Task: estimate the rev-vdW-DF2 result for the reaction Ni(EtCp)2(g) + 5 CH3CH(CH3)OH(g) → Ni(s) + 5 CH3C(CH3)O(g) + 7 C2H4(g) (remark: this method missed its lab check, putting depositions too far uphill).
Answer: ΔE_rxn (electronic) 5.03 eV, Δ_rG at 200 °C, p_i = 1 bar for every gas -0.75 eV, Δ_rG at 300 °C, p_i = 1 bar for every gas -1.80 eV and Δ_rG at 400 °C, p_i = 1 bar for every gas -2.85 eV

Task: estimate the rev-vdW-DF2 result for the net deposition reaction MoCl5 (g) + 5⁄2 CH3OH (g) -> Mo (s) + 5⁄2 HCHO (g) + 5 HCl (g) (remark: this method missed its lab check, putting depositions too far uphill).
Answer: ΔE_rxn (electronic) 3.58 eV, Δ_rG at 200 °C, p_i = 1 bar for every gas 0.43 eV, Δ_rG at 300 °C, p_i = 1 bar for every gas -0.09 eV and Δ_rG at 400 °C, p_i = 1 bar for every gas -0.61 eV

Task: estimate the r2SCAN+rVV10//rev-vdW-DF2 result for the reaction Ir(acac)3(g) + 11 HCOOH(g) → Ir(s) + 2 CO2(g) + 24 CO(g) + 43/2 H2(g) (acac: acetylacetonate) (remark: this method missed its lab check, putting depositions too far uphill).
Answer: ΔE_rxn (electronic) 34.23 eV, Δ_rG at 200 °C, p_i = 1 bar for every gas 5.00 eV, Δ_rG at 300 °C, p_i = 1 bar for every gas 0.10 eV and Δ_rG at 400 °C, p_i = 1 bar for every gas -4.83 eV

Q: What does r2SCAN+rVV10//rev-vdW-DF2 give for the reaction Cu(hfac)(vtms)(g) + 5/2 H2(g) + 4 O2(g) → Cu(s) + vtms(g) + 5 CO2(g) + 6 HF(g) (hfac: hexafluoroacetylacetonate, vtms: vinyltrimethylsilane, SiC5H12) (remark: this method missed its lab check, putting depositions too far uphill)?
A: The ΔE_rxn (electronic) is -18.81 eV, the Δ_rG at 200 °C, p_i = 1 bar for every gas is -21.91 eV, the Δ_rG at 300 °C, p_i = 1 bar for every gas is -22.61 eV and the Δ_rG at 400 °C, p_i = 1 bar for every gas is -23.31 eV.

Q: What does rev-vdW-DF2 give for the reaction 1/2 Co2(CO)8(g) + 4 H2O2(g) → Co(s) + 4 CO2(g) + 4 H2O(g) (remark: this method missed its lab check, putting depositions too far uphill)?
A: The ΔE_rxn (electronic) is -13.61 eV, the Δ_rG at 200 °C, p_i = 1 bar for every gas is -15.67 eV, the Δ_rG at 300 °C, p_i = 1 bar for every gas is -16.08 eV and the Δ_rG at 400 °C, p_i = 1 bar for every gas is -16.48 eV.